Computed values

Formula	Functional	Remark	E_ads (negative if bound) [eV]	ΔE_f [CH₄(g)/H₂(g) reference] [eV]
cyclo-C(CH₂CH₃)CH₂CH₂CH₂CH adsorbed on the Co/Si-terminated CoSi₂(110) surface	rev-vdW-DF2	this method missed its lab check	-1.20	4.68